Computed values

nickel (Ni) (Fm-3m, #225), O–vacancy complex, ferromagnetic, O next to 4 Ni by RPBE -> minimum O-Ni distance 1.97 Å, O offset from the closest perfect-lattice Ni position (a vacancy) 0.95 Å
AlN (amorphous), reaction Al-N + NH3 → Al-NH2 + H-N of one molecule with one Al-N bond, at one 2.06 Å bond picked for a low transition state, with the attacked Al bonded to 5 N, and the leaving N to 4 Al at angles of 99°, 116° and 137° to the bond by rev-vdW-DF2 on r2SCAN+rVV10 geometries (remark: the same calculation in r2SCAN+rVV10 missed its lab check on reaction energies; a learned potential made the glass; other bonds change too; the search is unsure in glasses with a metal) -> reaction energy ΔE referenced to the isolated molecule and the bare glass, negative if favorable 0.58 eV